[r²SCAN] SrHfZr2N4 in R3m, point defect Mo_Zr (site 2 of 2), 1-in-8 replacement: N(E) within ~0.4 eV of EF = 0.213 states/eV per atom
[r²SCAN] Co2IrCu3Al3 in Fmm2: N(E) within ~0.4 eV of EF = 0.505 states/eV per atom, formation energy referenced to the I4mm phases of CoCuAl and IrCuAl = 2.596 meV per atom
[HSE] Ga7Al3 in P-1, neutral Ga vacancy (site 2 of 4), 30-atom cell: N(E) within ~0.4 eV of EF = 0.349 states/eV per atom
[r²SCAN] La2Cu3MnGe4 in C222: N(E) within ~0.4 eV of EF = 0.296 states/eV per atom, spin polarization near EF = 14.91 %, highest spin moment of any atom = 3.956 Bohr magnetons
[r²SCAN] VTaCSi in P-3m1, point defect N_C (next to 6 V), 1-in-8 replacement: N(E) within ~0.4 eV of EF = 0.434 states/eV per atom
[OFR2] Ti2PtPdGa2 in P-6m2, point defect Pb_Ga (next to 3 Pd, 2 Pt and 6 Ti), 1-in-12 replacement: N(E) within ~0.4 eV of EF = 0.682 states/eV per atom
[vdW-DF3-opt1] HfZr3S6 in C2/m, point defect Te_S (site 2 of 2), 1-in-18 replacement (remark: doubtful: the cells may differ in a second way, such as a distortion that only some of them made, so their differences needn't come from the stated change): N(E) within ~0.4 eV of EF = 0.364 states/eV per atom
[HSE] Ta3TiSi4 in Cmc21: N(E) within ~0.4 eV of EF = 0.393 states/eV per atom, formation energy referenced to the Pnma phases of TiSi and TaSi = -16.15 meV per atom
[optB86b-vdW] Ta5Al3 in Cmmm: N(E) within ~0.4 eV of EF = 0.619 states/eV per atom
[HSE] Ti2Nb2C3N in R-3m: N(E) within ~0.4 eV of EF = 0.273 states/eV per atom
[DFT-LDA] γ-CuTi-type TiAg: N(E) within ~0.4 eV of EF = 0.603 states/eV per atom
[GGA-PBEsol] Zr2CoGe2 in C2/m, point defect Hf_Zr (15-fold site), doped with 25% hafnium: N(E) within ~0.4 eV of EF = 0.653 states/eV per atom
[HSE] SrIrGe3 in I4mm, neutral point defect V_Ir, 25-atom simulation cell: N(E) within ~0.4 eV of EF = 0.309 states/eV per atom
[GGA-PBEsol] MgAu8Al2 in P-1, neutral point defect V_Al, 33-atom simulation cell: N(E) within ~0.4 eV of EF = 0.283 states/eV per atom
[HSE] SrMgIrGe2 in I-4m2, neutral point defect V_Ir, 25-atom simulation cell: N(E) within ~0.4 eV of EF = 0.413 states/eV per atom
[r²SCAN] Ba2SrGaO in P4/mmm: N(E) within ~0.4 eV of EF = 0.638 states/eV per atom, polycrystalline shear modulus in the Voigt-Reuss-Hill approximation = 21.71 GPa, Young's modulus (Voigt–Reuss–Hill average) = 54.55 GPa, C11 = 62.71 GPa, C12 = 15.23 GPa, C13 = 28.37 GPa
[optB88-vdW] cubic BaNbO3, point defect Hf_Nb, 1-in-8 replacement: N(E) within ~0.4 eV of EF = 0.276 states/eV per atom
[HSE] hexagonal Co2P: N(E) within ~0.4 eV of EF = 0.196 states/eV per atom, spin polarization near EF = 17.97 %, highest spin moment of any atom = 1.803 Bohr magnetons
[r²SCAN] Ca3Hf2ZrAs6 in C2/m, neutral point defect V_Hf, 36-atom simulation cell: N(E) within ~0.4 eV of EF = 0.298 states/eV per atom
[LAK] V2CSi in P63/mmc, neutral Si-on-V antisite, 32-atom cell: N(E) within ~0.4 eV of EF = 0.533 states/eV per atom
[r²SCAN-L] NbPt5Pd2 in I4/mmm, Mo substituting for Nb, 1 in 5: N(E) within ~0.4 eV of EF = 0.963 states/eV per atom
[GGA-PBEsol] TiRh3 in Pm-3m, Zn substituting for Rh, 1 in 24: N(E) within ~0.4 eV of EF = 0.856 states/eV per atom
[r²SCAN] NbAgIn2 in P4/mmm, point defect Mg_Ag, 1-in-8 replacement: N(E) within ~0.4 eV of EF = 0.353 states/eV per atom
[DFT-LDA] Mo7Ni in Im-3m, neutral point defect V_Ni, 32-atom simulation cell (remark: doubtful: the average over energy may be far from the value at the Fermi level itself, and can even change the other way): N(E) within ~0.4 eV of EF = 0.876 states/eV per atom